[rev-vdW-DF2] the reaction dmbd* + O* → CH3C(CH)C(CH2)CH3* + OH* on Ru(10-15), dmbd: 2,3-dimethylbutadiene (remark: this method missed its lab check): activation barrier from the separately adsorbed reactants = 1.76 eV